Crystal & Case & Method & Remark & Ligand-uptake reaction energy [eV] \\
\hline
fluorinated α-Al2O3(0001) with 15.3 F/nm² & reaction AlI* + F* + SiI4(g) → AlI2* + SiFI3(g) at a top Al atom (originally bonded to 3 O and 3 F), 1.37 nm² cell & r2SCAN+rVV10 & not checked against measurements & 1.42 \\
bare amorphous HfO2 & reaction Hf(acac)3* + Hacac(g) → Hf(acac)4* + H* (on O) at a top Hf atom (originally bonded to 5 O), 1.19 nm² cell & r2SCAN+rVV10 & not checked against measurements; a state may be metastable; crowded by its periodic images; one patch of a glass that a learned potential made & -0.82 \\